According to ωB97X-D3(BJ), the transition state of the gas-phase silylation GaF3 + SiHCl3 → Ga(SiCl3)F2 + HF (singlet path) has a magnitude of the imaginary frequency of 1062 cm-1, a Ga-H distance (additional bond between the two reactants) of 1.88 Å, a Ga-H Mayer bond order (additional bond between the two reactants) of 0.14, a Ga-Cl distance (additional bond between the two reactants) of 2.81 Å, a Ga-Cl Mayer bond order (additional bond between the two reactants) of 0.15 and a total Hirshfeld charge on the first reactant's atoms of -0.15 e.
According to hybrid DFT (HSE06), Li on Zn's site next to Mg on Zn's site in InGaZnO4 [P2/m] (Ga and Zn ordered in rows, charge 0, spin 1/2, about C1 symmetry, nucleus: O with 1 Ga at 1.91 Å, 1 Li at 2.03 Å and 1 Zn at 2.03 Å, with the most spin) has a principal ¹⁷O hyperfine value (smallest in size) of 75.5 MHz, a principal ¹⁷O hyperfine value (middle in size) of 77.2 MHz, a principal ¹⁷O hyperfine value (largest in size) of -304 MHz and a core-polarization part of the isotropic ¹⁷O hyperfine coupling of 109 MHz.
According to HISS, a Si dangling bond backed by two Si and one O, with the dangling-bond Si swapped for As, near the HfO$_2$ interface on Si(001) (0.5 Å into the Si from interface 1, the upper (001) face of Si against HfO2) (remark: one site in one model; a metastable level in HSE06; the same calculation in HSE06 missed its lab check) has a transition level above valence band of Si (0/-1) of 1.14 eV and a transition level above valence band of Si (-1/-2) of 1.21 eV.
At the LAK on r²SCAN geometries level, an In atom (bonded to 5 O at 2.01 to 2.26 Å) in indium zinc oxide (amorphous, 5 In per 1 Zn) (defect-free, quenched sample 5) (remark: such values missed their lab check, which had only other elements; a learned potential made the glass; the sign means little, as η is near 1) shows a quadrupole coupling C_Q of ¹¹⁵In of 243 MHz.
According to DFT (r2SCAN), C_2O≡Si• near the interface of SiO$_2$ on 3C-SiC(001) (0.8 Å into the 3C-SiC from interface 1, total charge 0, reaction: Si• + H2 → Si-H + H) (remark: one path at one site in one model; the reactants have a lower arrangement; the same calculation in HSE06 missed its lab check) has a forward barrier of 0.71 eV.
According to r²SCAN+rVV10//rev-vdW-DF2, SiH$_3$SiHSiH$_3$ adsorbed on silicon-terminated IrSi(011) (lattice axes b < a < c) with a precoverage of 7.6 Si per nm² (1.57 nm² cell) (remark: the same calculation in rev-vdW-DF2 missed its lab check on clean surfaces) has a formation energy (against SiH4(g) and H2(g)) of -1.16 eV.
At the hybrid DFT (HSE06) level, B on N's site in BN [F-43m] (charge -1, spin 1/2, about C3v symmetry, nucleus: N with 4 B at 1.54 to 1.59 Å, 2.51 Å from the atom with the most spin, mean of 3 alike) shows an isotropic ¹⁴N hyperfine coupling a of 9.60 MHz, an axial ¹⁴N hyperfine coupling b (A∥ = a + 2b) of 2.13 MHz, a quadrupole coupling eQVzz/h of ¹⁴N of -0.21 MHz, a field-gradient asymmetry η of 0.56, a net spin on the atom (in its Voronoi cell) of 0.036 electrons and a net s spin on the atom (in its PAW sphere) of 0.003 electrons.
At the ωB97M-V/C-PCM//B3LYP-D4 level, the aqueous cleavage of the Ge-N bond of GeF3-NHGe(OH)3 (a cluster model of the oxidised surface of a nitride of Ge) by HCl (3 further explicit waters, etchant at 1 mol/L, its parts already together, associative path) (remark: this method missed its lab check; rough, as its top isn't a saddle) shows a Gibbs energy barrier at 25 °C (largest rise from the reactants or any minimum reached first) of 53.3 kJ/mol and a log10 of the Eyring rate per bond in s⁻¹ (25 °C, 1 mol/L of preassociated etchant) of 3.4.
According to RPBE//rev-vdW-DF2, the reaction Ti(CH3)2Cp2* → Ti(CH3)Cp2* + CH3* on Si-terminated C54-TiSi2(111) precovered with 13.2 H per nm² (1.82 nm² cell) (remark: the layer has a lower arrangement that the search missed; the surface itself rearranges; counts from the reactant's rearranged layer; the top may be too high, as its layer is in a higher form than the reactant's; the search may have missed a lower arrangement of the layer; may include a further rebuilding of the surface; any barrier to entering the layer is left out; only an estimate, as no saddle converged) has an energy of the transition state relative to the gas-phase reactant of 1.17 eV.
According to transition-state theory with Eckart tunneling on PW6B95-D3(BJ)//ωB97X-D3(BJ), the gas-phase formation of SiI$_4$ and HBr from SiBrI$_3$ and HI by protonolysis (remark: the same calculation in ωB97M-V missed its lab check on rates) has a log10 of the rate constant in cm³ molecule⁻¹ s⁻¹ (100 °C, high-pressure limit) of -36.0, a log10 of the rate constant in cm³ molecule⁻¹ s⁻¹ (200 °C, high-pressure limit) of -31.2, a log10 of the rate constant in cm³ molecule⁻¹ s⁻¹ (300 °C, high-pressure limit) of -28.0 and a log10 of the rate constant in cm³ molecule⁻¹ s⁻¹ (400 °C, high-pressure limit) of -25.8.
At the DFT (r2SCAN) level, the Al$_\text{Y}$-Ge$_\text{Y}$ associate in C-type yttrium(III) oxide (charge -1, C1 symmetry, local vibrational mode: the highest of 3 found about its light atoms, mainly a stretch of O-Al) (remark: its lab check passed, but had no case like this) shows a harmonic wavenumber of 678 cm-1 and a harmonic wavenumber (¹⁸O in place of ¹⁶O at an O 1.80 Å from the defect's Al) of 664 cm-1.
According to LAK on r²SCAN geometries, a Zn atom (bonded to 4 O at 1.92 to 2.04 Å) in amorphous oxide with a metal composition of In:Ga:Zn = 1:3:6 (defect-free, quenched sample 8) (remark: such values missed their lab check; a learned potential made the glass) has a quadrupole coupling C_Q of ⁶⁷Zn of -17.6 MHz.
At the LAK + Landauer transport level, Mg-doped Σ5 (310)[001] symmetric tilt grain boundary in fcc Ir (substituting for Ir, 4.28 solute atoms per nm²) (remark: the same calculation in r2SCAN missed its lab check on pure metals' clean boundaries; the solute changed the boundary's structure; may not be converged) shows a specific resistance added to the clean boundary's of -0.047 fΩ m², a specific resistance of 0.772 fΩ m², a mean electron reflection probability of 60.9 % and a Landauer conductance per area of 0.7885 ×10¹⁵ S/m².
At the r²SCAN+rVV10 level, the reaction Ge-Se + HBr → Ge-Br + H-Se of one molecule with one Ge-Se bond in GeSe$_2$ (amorphous) (at one 2.65 Å bond picked as typical, with the attacked Ge bonded to 3 Se, and the leaving Se to 3 Ge at angles of 97° and 105° to the bond, with the molecule beside it, before it reacts) (remark: a learned potential made the glass) shows a distance from the attacked Ge to the leaving Se of 2.65 Å, a distance from the attacked Ge to the molecule's Br of 3.70 Å, a distance from the molecule's Br to the transferred H of 1.45 Å and a distance from the leaving Se to the transferred H of 7.00 Å.
According to r²SCAN on r²SCAN+rVV10 geometries, a Cl atom (bonded to In; one of 3 alike) of intact adsorbed InCl3 on α-cristobalite SiO$_2$ (101) with a trimethylsiloxy grafting density of 2.4 nm⁻² and a surface OH density of 2.4 nm⁻² (coverage 0.61 per nm²) (remark: one of several forms of this termination) has a Bader charge of Cl (ground state) of -0.57 e, a Bader charge of Cl (with the core hole, counting its charge) of 0.12 e, an adsorbate's gain of Bader electrons with the core hole (which overstates the charge transfer) of 0.12 and a range of the initial-state Cl 2p3/2 shifts over the like atoms (highest less lowest) of 0.34 eV.
At the DFT (r2SCAN) level, near-interface oxygen vacancy in a-Hf$_{0.5}$Zr$_{0.5}$O$_2$/a-SiO$_2$ (0.3 Å into the amorphous Hf0.5Zr0.5O2 from interface 1) (remark: one site in one model; a metastable level in HSE06; the same calculation in HSE06 missed its lab check) shows a transition level above valence band of amorphous Hf0.5Zr0.5O2 (+1/0) of 1.76 eV.
According to DFT (r2SCAN), Ni solute at the Σ5(210)[001] STGB in fcc Al (substituting for Al 1.3 Å from the boundary plane, one solute atom per 0.89 nm²) (remark: this method missed its lab check; may depend on the cell's size) has a segregation energy from a substitutional site in bulk Al (negative if bound) of -0.60 eV.
At the hybrid DFT (HSE06) level, the Be$_\text{Al}$-Li$_\text{Al}$ associate in w-aluminium nitride (in its lowest form at each charge) (remark: the spin is unsure; not checked against measurements) shows a transition level above valence band (0/-1) of 0.92 eV, a pressure coefficient of the transition level's height above the valence band (0/-1) of -2 meV/GPa and a pressure coefficient of the transition level's depth below the conduction band (0/-1) of 46 meV/GPa.
According to DFT (r2SCAN), the Sn atom at the [1$\bar{1}$00]-axis symmetric tilt grain boundary on the (11$\bar{2}$4) plane of hcp Ru (most stable site, one solute atom per 0.65 nm²) has a shortest Sn-Ru distance from the solute of 2.79 Å, a Bader charge of the Sn solute of 0.53 e and a Voronoi volume of the Sn solute of 16.7 Å³.
At the rev-vdW-DF2 level, decomposition of adsorbed Al(CH$_3$)$_3$ to adsorbed Al(CH$_3$)$_2$ and adsorbed CH$_3$ on the Co(0001) surface (remark: it probably has a faster way to split; an earlier saddle may be higher; a reactant or product has no intact minimum; further bonds break past the saddle) shows a Al-C distance in the transition state (breaking bond) of 2.74 Å, a magnitude of the transition state's imaginary frequency (rigid slab) of 73 cm-1 and a net Bader charge on the adsorbate in the transition state of 0.34 e.
At the DFT (r2SCAN) level, interstitial In near the a-Al$_2$O$_3$/a-InGaZn$_4$O$_7$ interface (0.7 Å into the amorphous InGaZn4O7 from interface 2, bonded to 5 O at charge +3, bonded to 5 O at charge +1, Fermi level at the VBM of amorphous InGaZn4O7, against tetragonal In) (remark: one site in one model; includes a wider rearrangement of the stack; the defect moves or rebonds away from this site; not converged with the cell's size; not checked against measurements) shows a formation energy (charge +3) of -4.60 eV.
According to HSE06 on r²SCAN+rVV10 geometries, tetragonal (P42/nmc) HfO2 with Nd on 6.25% of the cation sites and compensating vacancies on 1.56% of the O sites (clamped to the polar phase's (111) plane at 0% biaxial strain, in its own lowest orientation, one quasi-random Hf30Nd2O63 cell) (remark: the same calculation in r2SCAN+rVV10 missed its lab check; the tetragonal cell is distorted, and is tetragonal only on average) has an energy relative to the polar Pca21 film of 26.8 meV per formula unit.
At the level of a mean-field microkinetic model on RPBE//rev-vdW-DF2 (worse than guessing on published processes), thermal MoSi$_2$ ALD on Si-terminated hexagonal MoSi$_2$(10$\bar{1}$1) using a MoOCl$_4$/Si$_3$H$_8$ pulse sequence (doses: 10 Pa for 2 s then 100 Pa for 10 s, with 5 s purges) (remark: this model missed its lab check; some by-products' volatility is assumed; saturation is unsure, as dense layers rebuild the surface; no growth of MoSi2, with solid MoCl2 favoured; that may be false, as this functional puts deposition too far uphill) shows a net Mo growth per cycle (100 °C) of -0.021 atoms/nm² and a net Si growth per cycle (100 °C) of -0.042 atoms/nm².
At the HSE06 on r²SCAN geometries level, an H atom (neighbours Zn at 1.59 Å (which has 3 O), Zn at 1.88 Å (3 O), In at 2.17 Å (5 O); nearest O at 2.43 and 2.53 Å) at interstitial H (charge -1; as H on metal; nearest metals Zn at 1.6 Å, Zn at 1.9 Å, In at 2.2 Å, Zn at 3.0 Å and In at 3.4 Å) in indium zinc oxide (amorphous, 1 In per 2 Zn) (remark: such values missed their lab check, which had only other elements; a learned potential made the glass; usually not the lowest form at this charge; the sign means little, as η is near 1) shows a quadrupole coupling C_Q of ²H of -0.050 MHz and a field-gradient asymmetry η of 0.83.
At the level of a mean-field microkinetic model on r²SCAN+rVV10//rev-vdW-DF2 (worse than guessing on published processes), thermal (non-plasma) ALD of Mo$_2$N on the Mo/N-terminated β-Mo$_2$N(001) surface, MoOCl$_4$ first, then NH$_3$ (doses: 10 Pa for 2 s then 100 Pa for 10 s, with 5 s purges) (remark: this model missed its lab check; the model lacks some of a nitride's states, so a lack of growth may be false; saturation is unsure, as dense layers rebuild the surface; no growth of Mo2N, with solid MoCl3 favoured; that may be false, as this functional puts deposition too far uphill) shows a net Mo growth per cycle (100 °C) of 0.00 atoms/nm², a net N growth per cycle (100 °C) of 0.00 atoms/nm², a net Mo growth per cycle (200 °C) of 0.00 atoms/nm² and a net N growth per cycle (200 °C) of 0.00 atoms/nm².
At the r²SCAN+rVV10 level, the reaction NH2(g) + H* → NH3(g) (abstraction by a radical) at a surface N adatom on InN(0001)-2×2, N adatom structure, H-covered (1.30 nm² cell) (remark: this method missed its lab check on barriers) shows a transition-state energy (relative to the separated reactants) of -0.89 eV and a reverse barrier (from the adsorbed products) of 0.02 eV.
At the DFT (r2SCAN) level, the C$_\text{O}$-H$_\text{i}$ associate in β-gallia (on the O site with 3 Ga neighbours at a mean 1.91 Å, net spin 0 μB at charge +3 and 1 μB at charge +2, in a metastable form at charge +3) (remark: it has rearranged away from the named sites; one charge is never the lowest (negative U); one vibration describes it poorly; the host also self-traps holes; such barriers missed their lab check, and real ones can be far lower) shows a classical capture barrier from the configuration-coordinate curves (hole capture at charge +2) of 0.09 eV.
At the hybrid DFT (HSE06) level, interstitial H near the interface of Al2O3 on 4H-SiC(0001) (2.4 Å into the amorphous Al2O3 from interface 2, the C face, (000-1), of 4H-SiC against Al2O3, bonded to 1 O at charge +1, bonded to 2 Al at charge -1) (remark: one site in one model; its depth differs with its charge) shows a net spin moment (charge state +1) of 0.00 μB, a length of the H atom's shortest bond, to O (charge state +1) of 0.992 Å and an intrinsic atomic orbital (IAO) charge of the H atom (charge state +1) of 0.36 e.
At the LAK on r²SCAN geometries level, an O atom (bonded to 2 Ga and 1 Zn; 2.84 Å from the defect) at interstitial H (charge -1; as H on metal; nearest metals Zn at 1.7 Å, Ga at 1.7 Å, Zn at 2.8 Å, Ga at 3.1 Å and Ga at 3.1 Å) in gallium zinc oxide (amorphous, 5 Ga per 1 Zn) (remark: such values missed their lab check; a learned potential made the glass; usually not the lowest form at this charge) shows a quadrupole coupling C_Q of ¹⁷O of 5.71 MHz.
At the r²SCAN on HSE06 geometries level, Si on Hf's site next to Ti on Hf's site in HfO2 [Pca21] (charge +1, spin 1/2, about C1 symmetry, nucleus: O with 1 Si at 1.86 Å and 2 Hf at 2.08 to 2.21 Å, 2.27 Å from the atom with the most spin) (remark: a lower, rearranged state exists; the electron may be partly the host's own; in a test radical the isotropic part was over 25% off the all-electron value) shows an isotropic ¹⁷O hyperfine coupling a of -51.4 MHz and an axial ¹⁷O hyperfine coupling b (A∥ = a + 2b) of -39.6 MHz.
According to ωB97M-V/SMD//B3LYP-D4, the second transition state in the aqueous cleavage of the Si-O bond of SiH(GeH3)2-OH (a cluster model of SiGe) by OH⁻ (3 further explicit waters, etchant at 1 mol/L, associative path; at this point: Si-O breaks and H transfer) has a Si-O Wiberg bond order (bond to the leaving group) of 0.12, an intrinsic atomic orbital charge on the central Si of 0.79 e and an intrinsic atomic orbital charge on the leaving O of -0.92 e.
According to r²SCAN+rVV10, the hydrogen-terminated (100) surface of Si$_{0.5}$Ge$_{0.5}$ in the 2×1 reconstruction, each dimer atom singly capped, following adsorption of 19.6 oxygen atoms per square nanometer (1.23 nm² cell) (remark: a rebuilt layer, which a real surface needn't reach; one random arrangement of the alloy) has a mean Bader charge before the modification (lifted surface Si bonded to 4 O of the added atoms) of 0.63 e and a mean Bader charge after the modification (lifted surface Si bonded to 4 O of the added atoms) of 3.34 e.